Crystal	Functional	Result
Pnnm Pd2B(101) on I4/mmm RbAgO(101)	r2SCAN+rVV10	shortest nearest-neighbour distance across the interface 2.01 angstrom; interface dipole potential step ΔV 2.95 eV
GaAs1−xSbx (x = 0.375)/AlxGa1−xAs (x = 0.75) heterojunction, strained to GaAs (001)	HSE06+SOC	conduction band offset ΔEc (positive if lower in GaAs0.625Sb0.375) 0.110 eV; valence band offset ΔEv (positive if lower in Al0.75Ga0.25As) 0.992 eV; theoretical band gap of GaAs0.625Sb0.375 0.859 eV; theoretical band gap of Al0.75Ga0.25As 1.961 eV